Computed values

Within DFT (LDA), HgO (P63mc) (remark: doubtful) is found to have an energy relative to the rock-salt phase of 11.46 meV per atom.

Within DFT-PBEsol, SrSbO3 (C2/m) (remark: doubtful: two programs disagree under PBEsol) is found to have an arithmetic mean of the Voigt and Reuss shear moduli of 48.26 GPa, an isotropic Young's modulus in the Voigt–Reuss–Hill (VRH) scheme of 129.6 GPa, a ν (Hill average) of 0.342, a longitudinal acoustic velocity (polycrystalline average) of 5.795 km s⁻¹, a polycrystalline transverse sound velocity of 2.838 km s⁻¹ and an elastic Debye temperature θ_D of 391.3 K.

Within DFT-PBEsol, Al3PAs2 (P-3m1, no. 164) (remark: without LO-TO splitting) is found to have a highest phonon wavenumber at q = 0 (without LO–TO splitting) of 313 cm-1.

Within vdW-DF-cx, Na2PdCl6 (R-3) is found to have a c33 of 22.78 GPa, a c44 of 9.46 GPa and a ν (Hill average) of 0.314.